First-principles data

α-KNO3 (space group Pnma) was studied in HSE06+D3, where its formation enthalpy equals -1.06 eV atom⁻¹. Experimentally, it has a formation enthalpy of -493 kJ/mol, or -1.02 eV/atom (298 K).

Within r2SCAN+D3, hexagonal tungsten carbide (space group P-6m2, #187) is found to have an elastic tensor component C33 of 1017 GPa, an elastic tensor component C44 of 324 GPa and an elastic tensor component C66 of 252 GPa. As measured, it has a C33 of 972 GPa (single crystal) and a C44 of 328 GPa (single crystal).

Within rVV10, cubic SrTiO3 (space group Pm-3m) is found to have a bulk modulus B_0 of 173 GPa. In the lab, it shows a bulk modulus of 174 GPa (cubic perovskite, adiabatic).

L12 LiAl3 was studied in rVV10, where its elastic tensor component C33 equals 131 GPa, its elastic tensor component C44 equals 39.3 GPa and its elastic tensor component C66 equals 39.3 GPa.